## rutile (101) TiO2/HfO2 SL, 2 + 1 cation layers per period, relaxed at zero stress, P21/c, referred to the ideal rutile unit cell axes
PBEsol results
remark: the same calculation in r2SCAN+rVV10 missed its lab check; the rutile cell can't hold a distortion that may lower it; undoped rutile TiO2 comes out much too soft
soft-mode frequency along a: 64 cm-1
soft-mode frequency along b: 46 cm-1
soft-mode frequency along c: 64 cm-1
soft-mode share of the ionic permittivity along a: 0.25
soft-mode share of the ionic permittivity along b: 0.69
soft-mode share of the ionic permittivity along c: 0.46

## perovskite SrTiO3 with 1 Zn for Ti and 2 Ta for Ti in 8 formula units, lowest arrangement found, stress-free, space group P1, pseudocubic axes a ≤ b ≤ c
LDA results
remark: the same calculation in r2SCAN+rVV10 missed its lab check; the cell is polar, so this may be a frozen ferroelectric's response; its symmetry isn't settled; omits the quantum motion that keeps real SrTiO3 non-polar
soft-mode frequency along a: 105 cm-1
soft-mode frequency along b: 106 cm-1
soft-mode frequency along c: 133 cm-1
soft-mode share of the ionic permittivity along a: 0.32
soft-mode share of the ionic permittivity along b: 0.26
soft-mode share of the ionic permittivity along c: 0.23

## perovskite SrTiO3 with 1 Ti replaced by Ge in a supercell of 4 formula units, P4/m phase, no external stress, a ≤ b ≤ c in pseudocubic notation
PBEsol results
remark: the same calculation in r2SCAN+rVV10 missed its lab check; omits the quantum motion that keeps real SrTiO3 non-polar
soft-mode frequency along a: 77 cm-1
soft-mode frequency along b: 77 cm-1
soft-mode frequency along c: 111 cm-1
soft-mode share of the ionic permittivity along a: 0.89
soft-mode share of the ionic permittivity along b: 0.89
soft-mode share of the ionic permittivity along c: 0.80

## rutile phase of TiO2, (111) film strained to 50% of the lattice mismatch with MoO2, space group C2/c, ideal rutile axes with a ≤ b
LDA results
remark: the same calculation in r2SCAN+rVV10 missed its lab check; r2SCAN+rVV10 missed a lab check of how strain shifts anatase's soft mode; undoped rutile TiO2 comes out much too soft
soft-mode frequency along a: 110 cm-1
soft-mode frequency along b: 110 cm-1
soft-mode frequency along c: 90 cm-1
soft-mode share of the ionic permittivity along a: 0.24
soft-mode share of the ionic permittivity along b: 0.24
soft-mode share of the ionic permittivity along c: 0.44